Computed values

## CuPt-ordered AlInP2 (R3m)
PBEsol on HSE06 bands + SOC results
remark: doubtful
hole mobility along the c axis at 300 K: 60.19 cm²/(V s)
hole mobility along the stress direction at 300 K: 60.19 cm²/(V s)